At the r²SCAN level, Co-site Cu (site 3 of 3) in orthorhombic Co3Pd (Pmm2, No. 25) (16.7% Cu-doped) shows a density of electronic states g(E) within roughly 0.4 eV on either side of the Fermi level of 0.832 states/eV per atom, a spin polarization near the Fermi level of -67.68 %, a net spin magnetic moment per cell of 10.21 Bohr magnetons and a largest on-site spin moment of 2.086 Bohr magnetons. At the LAK level, tetragonal Sc2Hf2Cu3Ag (I4mm, No. 107) shows a density of electronic states g(E) within roughly 0.4 eV on either side of the Fermi level of 0.847 states/eV per atom. According to GGA-PBEsol, Nb-site Ti in hexagonal ordered Ta0.5Nb0.5C (P-6m2, No. 187) (sublattice concentration 1/8) has a density of electronic states g(E) within roughly 0.4 eV on either side of the Fermi level of 0.385 states/eV per atom. According to GGA-PBEsol, O-site Cl in tetragonal CuO (P42/mmc, No. 131) (doped with 25% chlorine and biaxially strained by +1% in the (001) plane) has a density of electronic states g(E) within roughly 0.4 eV on either side of the Fermi level of 0.615 states/eV per atom. According to GGA-PBE, cubic ordered Ti3Al0.25In0.75N (Im-3m, No. 229) has a density of electronic states g(E) within roughly 0.4 eV on either side of the Fermi level of 1.025 states/eV per atom and a Ti3AlN–Ti3InN mixing energy (Pm-3m endmembers as reference) of 1.457 meV atom⁻¹. At the PBE+D3(BJ) level, monoclinic Hf3SnSe3S5 (Cm, No. 8) shows a density of electronic states g(E) within roughly 0.4 eV on either side of the Fermi level of 0.137 states/eV per atom and a Sn4Se3S5–Hf4Se3S5 mixing energy (Cm endmembers as reference) of 50.51 meV atom⁻¹. At the r²SCAN level, a neutral B interstitial in TaW2MoSi8 (P2/m) (24-atom cell) shows a density of electronic states g(E) within roughly 0.4 eV on either side of the Fermi level of 0.160 states/eV per atom. According to LDA, 1T-TiSe2 has a density of electronic states g(E) within roughly 0.4 eV on either side of the Fermi level of 0.379 states/eV per atom. According to GGA-PBEsol, N-site O (site 2 of 3) in monoclinic ordered Hf0.6Zr0.4N (C2/m, No. 12) (sublattice concentration 1/15) has a density of electronic states g(E) within roughly 0.4 eV on either side of the Fermi level of 0.312 states/eV per atom. At the GGA-PBEsol level, Ba-site Sr in cubic BaTaO3 (Pm-3m, No. 221) (sublattice concentration 1/8) (remark: doubtful) shows a density of electronic states g(E) within roughly 0.4 eV on either side of the Fermi level of 0.258 states/eV per atom. According to GGA-PBE, a neutral Pb-on-S antisite in hexagonal TaPbS2 (P63/mmc, No. 194) (32-atom supercell) has a density of electronic states g(E) within roughly 0.4 eV on either side of the Fermi level of 0.364 states/eV per atom. At the GGA-PBEsol level, rhombohedral ordered SnSSe0.25Te0.75 (R3m, No. 160) shows a density of electronic states g(E) within roughly 0.4 eV on either side of the Fermi level of 0.281 states/eV per atom.